Computed values

Ni adatom on a free-standing 1T-ZrS$_{2}$ monolayer containing a single top-layer S vacancy, where it lands from above, in a periodic sheet of 47 atoms
functional: HSE06+rVV10 on r2SCAN+rVV10 geometries
ε$_{HOMO}$ relative to E$_{vac}$ on the atom's side: -5.71 eV
energy of the lowest unoccupied state referenced to the atom-side vacuum level: -4.98 eV

Ta single atom on pristine 1T-phase PtS$_{2}$ monolayer, free-standing, where it lands, in a periodic sheet of 48 atoms
functional: HSE06+rVV10 on r2SCAN+rVV10 geometries
remark: the spin state depends on the k-mesh
ε$_{HOMO}$ relative to E$_{vac}$ on the atom's side: -5.42 eV
energy of the lowest unoccupied state referenced to the atom-side vacuum level: -4.73 eV

one Ta atom on a free-standing trigonal-prismatic (1H) MoSe$_{2}$ monolayer missing one Se atom from its upper face, where it lands from above, in a periodic sheet of 80 atoms
functional: r2SCAN+rVV10
ε$_{HOMO}$ relative to E$_{vac}$ on the atom's side: -4.28 eV
energy of the lowest unoccupied state referenced to the atom-side vacuum level: -3.86 eV

Ti adatom on freestanding h-BN monolayer with a B vacancy, biaxially stretched by 2%, where it lands, in a periodic sheet of 71 atoms
functional: r2SCAN+rVV10
ε$_{HOMO}$ relative to E$_{vac}$ on the atom's side: -3.76 eV
energy of the lowest unoccupied state referenced to the atom-side vacuum level: -2.33 eV